compound, system, method, remark, square-wire resistivity at 295 K (5 nm wide) [μΩ cm], square-wire resistivity at 295 K (10 nm wide) [μΩ cm], square-wire resistivity at 295 K (20 nm wide) [μΩ cm]
body-centered cubic molybdenum, "monocrystalline with (111) top facet, current flow in the plane of that facet and normal to [10-1], zero surface specularity", r2SCAN + a Boltzmann size-effect model, not checked against measurements, 17.4, 11.3, 8.23